## cubic CoCu<sub>7</sub> (space group No. 225)
r²SCAN results
remark: not the ground state; doubtful
polycrystalline P-wave velocity: 5.173 km/s
polycrystalline transverse sound velocity: 2.616 km/s
Debye temperature derived from elastic moduli: 386.7 K